DFT-r2SCAN gives cubic FeIrAl2 (Fm-3m, cubic) a states at Fermi level with spin-orbit coupling of 0.62 per eV per atom and a cohesive energy with spin-orbit coupling of 5.17 eV/atom.